## V_O near the interfaces of SiO2 on the two polar faces of 4H-SiC, in a-SiO2 2.6 Å from interface 1, the Si-face 4H-SiC(0001)/a-SiO2 interface, site bound to 2 Si
HSE06 hybrid DFT results
remark: one site in one model
total spin moment in charge state +2: 0.00 μ_B
minimum Si–Si distance across the vacancy (q = +2): 2.41 Å

## model 2 of the a-SiO2/a-InGaZnO4 interface with a nearby O vacancy and added N, depth in a-SiO2 = 1.8 Å, relative to interface 2
HSE06 hybrid DFT results
remark: one site in one model
total spin moment in charge state 0: 1 μ_B
shortest bond length of the N atom, to Si, charge state 0: 1.707 Å
partial charge of the nitrogen atom from intrinsic atomic orbitals, charge state 0: -0.78 e
Hirshfeld spin population of the most spin-polarized atom, N, charge state 0: 0.80 μ_B

## O vacancy with added H near the amorphous Al2O3/amorphous InGaZnO4 interface, depth in a-Al2O3 = 5.1 Å, relative to interface 2
HSE06 hybrid DFT results
remark: one site in one model; the passivant doesn't stay bonded at the defect; its depth differs with its charge
total spin moment in charge state +3: 0.00 μ_B
shortest bond length of the H atom, to O, charge state +3: 0.963 Å
partial charge of the hydrogen atom from intrinsic atomic orbitals, charge state +3: 0.40 e

## Si dangling bond (backed by two O and one Si) with added O near the interface of SiO2 on Si(110), depth in a-SiO2 = 1.4 Å, relative to interface 1
HSE06 hybrid DFT results
remark: one site in one model; the passivant also bonds to other atoms
total spin moment in charge state -1: 0.00 μ_B
shortest bond length of the O atom, to Si, charge state -1: 1.596 Å
partial charge of the oxygen atom from intrinsic atomic orbitals, charge state -1: -0.92 e

## Si substituting for Zn, with H added, near the a-Al2O3/a-InGaZn4O7 interface, depth in a-InGaZn4O7 = 2.6 Å, relative to interface 1
HSE06 hybrid DFT results
remark: one site in one model
total spin moment in charge state +3: 0.00 μ_B

## substitutional Ru on the Mo site in freestanding 2H-MoTe2 monolayer
HSE06 hybrid DFT results
remark: may be a broken-symmetry spin state; such sites, shapes and spins missed their lab check
overall spin moment when the charge is -1: 1 μ_B

## a-Al2O3/a-InGa3Zn2O8 interface with a nearby oxygen vacancy, a-Al2O3 side, 3.0 Å from interface 1, site with 3 Al nearest neighbors
HSE06 hybrid DFT results
remark: one site in one model
total spin moment in charge state +1: 1 μ_B
minimum Al–Al distance across the vacancy (q = +1): 3.11 Å
Hirshfeld spin population of the most spin-polarized atom, Al, charge state +1: 0.36 μ_B